Task: estimate the r²SCAN result for Mn3Fe [Cmmm].
Answer: real part of the dielectric constant at a wavelength of 633 nm 2.6 and imaginary part of the dielectric function at 633 nm 29

Q: What does r²SCAN give for V7Ti6 [R-3m, No. 166]?
A: The real part of the dielectric constant at a wavelength of 633 nm is -1.8 and the imaginary part of the dielectric function at 633 nm is 35.

Task: estimate the r²SCAN result for AgIr3Ca2Ge4 [P-4m2, No. 115].
Answer: real part of the dielectric constant at a wavelength of 633 nm -11 and imaginary part of the dielectric function at 633 nm 9.9

Task: estimate the r²SCAN result for Sn3HfLa [P63/mmc, No. 194].
Answer: real part of the dielectric constant at a wavelength of 633 nm 5.0 and imaginary part of the dielectric function at 633 nm 30

Task: estimate the r²SCAN result for Zn2PdLa2 [C2/m, No. 12].
Answer: real part of the dielectric constant at a wavelength of 633 nm -8.5 and imaginary part of the dielectric function at 633 nm 17

Q: What does r²SCAN give for PdYCa2Sr [P4/mmm, No. 123]?
A: The real part of the dielectric constant at a wavelength of 633 nm is -9.4 and the imaginary part of the dielectric function at 633 nm is 12.

Q: What does r²SCAN give for Ga2AgLa3 [P4/mmm, No. 123]?
A: The real part of the dielectric constant at a wavelength of 633 nm is -6.5 and the imaginary part of the dielectric function at 633 nm is 21.

Task: estimate the r²SCAN result for IrRh2LaB [P4/mmm, No. 123].
Answer: real part of the dielectric constant at a wavelength of 633 nm 8.1 and imaginary part of the dielectric function at 633 nm 22

Q: What does r²SCAN give for Au6RhSc2 [C2/m, No. 12]?
A: The real part of the dielectric constant at a wavelength of 633 nm is 3.4 and the imaginary part of the dielectric function at 633 nm is 23.

Task: estimate the r2SCAN+rVV10 result for ScHCl [R-3m, No. 166].
Answer: real part of the dielectric constant at a wavelength of 633 nm 3.5 and imaginary part of the dielectric function at 633 nm 8.7

Q: What does r²SCAN give for Rh3MgSc2 [P-3m1, No. 164]?
A: The real part of the dielectric constant at a wavelength of 633 nm is -6.6 and the imaginary part of the dielectric function at 633 nm is 13.

Task: estimate the r²SCAN result for Pt7Ca2SrB2 [R-3m, No. 166].
Answer: real part of the dielectric constant at a wavelength of 633 nm -8.4 and imaginary part of the dielectric function at 633 nm 18

Task: estimate the r²SCAN result for Y3Zn4Sn2 [C2/m].
Answer: real part of the dielectric constant at a wavelength of 633 nm 1.1 and imaginary part of the dielectric function at 633 nm 18

Q: What does r²SCAN give for Ti3AgS6 [P-31c, No. 163]?
A: The real part of the dielectric constant at a wavelength of 633 nm is 4.8 and the imaginary part of the dielectric function at 633 nm is 7.4.

Q: What does r²SCAN give for CoMnZrHf [F-43m, No. 216]?
A: The real part of the dielectric constant at a wavelength of 633 nm is 5.2 and the imaginary part of the dielectric function at 633 nm is 20.

Q: What does r²SCAN give for Ga11ZnTi4 [P4mm, No. 99]?
A: The real part of the dielectric constant at a wavelength of 633 nm is 11 and the imaginary part of the dielectric function at 633 nm is 29.

Q: What does r²SCAN give for Al5PtSc [P4/mmm, No. 123]?
A: The real part of the dielectric constant at a wavelength of 633 nm is 6.3 and the imaginary part of the dielectric function at 633 nm is 24.

Task: estimate the r2SCAN+rVV10 result for EuPb2Bi [P4/mmm].
Answer: real part of the dielectric constant at a wavelength of 633 nm -19 and imaginary part of the dielectric function at 633 nm 22

Q: What does r²SCAN give for Rh9Y2Ba [R-3m, No. 166]?
A: The real part of the dielectric constant at a wavelength of 633 nm is -14 and the imaginary part of the dielectric function at 633 nm is 30.

Task: estimate the r²SCAN result for Al2Tm [Fd-3m, No. 227].
Answer: real part of the dielectric constant at a wavelength of 633 nm 3.0 and imaginary part of the dielectric function at 633 nm 39

Task: estimate the r²SCAN result for PdSbS [Pca21, No. 29].
Answer: real part of the dielectric constant at a wavelength of 633 nm 4.7 and imaginary part of the dielectric function at 633 nm 18

Task: estimate the r²SCAN result for WCoRu2 [P4/mmm].
Answer: real part of the dielectric constant at a wavelength of 633 nm -4.6 and imaginary part of the dielectric function at 633 nm 51

Task: estimate the r²SCAN result for Ga2Zn3Mg2 [C2/m, No. 12].
Answer: real part of the dielectric constant at a wavelength of 633 nm -13 and imaginary part of the dielectric function at 633 nm 27

Task: estimate the r²SCAN result for CuRh5W4 [Pmmm, No. 47].
Answer: real part of the dielectric constant at a wavelength of 633 nm -1.3 and imaginary part of the dielectric function at 633 nm 36